Crystal	System	Functional	Remark	Result
an N vacancy with added 2 H near the interface of Si3N4 on the polar faces of GaN	1.4 Å into the GaN from interface 1, the Ga face, (0001), of GaN against Si3N4	HISS	one site in one model; a metastable level in HSE06; its depth differs with its charge; the same calculation in HSE06 missed its lab check	transition level above valence band of GaN (0/-1) 3.75 eV
an O vacancy with added H near the interface of SiO2 on the polar faces of GaN	2.5 Å into the amorphous SiO2 from interface 1, the Ga face, (0001), of GaN against SiO2	HISS	one site in one model; a metastable level in HSE06; the passivant doesn't stay bonded at the defect; the same calculation in HSE06 missed its lab check	transition level above valence band of GaN (+2/+1) 0.82 eV; transition level above valence band of GaN (+1/0) 3.54 eV; transition level above valence band of GaN (0/-1) 2.49 eV
vacant Ga site near the interface of pseudomorphic Al<sub>0.25</sub>Ga<sub>0.75</sub>N on GaN(0001)	depth 1.6 Å in GaN, interface 2 = N-polar (000-1) GaN meeting Al<sub>0.25</sub>Ga<sub>0.75</sub>N, 4 N nearest neighbours	HSE06	one site in one model; a metastable level; the defect moves or rebonds away from this site; this method missed its lab check	transition level above valence band of GaN (+3/+2) 1.00 eV; transition level below conduction band of GaN (+3/+2) 2.21 eV; transition level above valence band of Al0.25Ga0.75N (+3/+2) 1.20 eV; transition level below conduction band of Al0.25Ga0.75N (+3/+2) 2.52 eV
missing N atom near the interface of a HfO<sub>2</sub> film on GaN(0001)	depth 1.5 Å in GaN, interface 1 = Ga-polar (0001) GaN meeting HfO<sub>2</sub>, 4 Ga nearest neighbours	TASK	one site in one model; a metastable level in HSE06; the defect moves or rebonds away from this site; includes a wider rearrangement of the stack; not converged with the cell's size; the same calculation in HSE06 missed its lab check	transition level above valence band of GaN (+3/+2) 1.19 eV
V_N–F pair near the Al<sub>2</sub>SiO<sub>5</sub>/GaN(0001) heterointerface	Al<sub>2</sub>SiO<sub>5</sub>/GaN interface 2, nitrogen-polar (000-1) orientation of the GaN, 0.8 Å into the GaN	r²SCAN	one site in one model; includes a wider rearrangement of the stack; its depth differs with its charge; the same calculation in HSE06 missed its lab check	transition level above valence band of GaN (+2/0) 2.01 eV